Calculations on an In atom (bonded to 6 O; 2.60 Å from the defect) at interstitial H (charge +1; as a hydroxyl; nearest metals In at 2.4 Å, In at 2.6 Å, In at 2.6 Å, In at 2.8 Å and In at 2.9 Å) in a-InGaO (In:Ga = 3:1) with LAK on r2SCAN geometries (remark: such values missed their lab check, which had only other elements; a learned potential made the glass) yield a ¹¹⁵In C_Q of -117 MHz.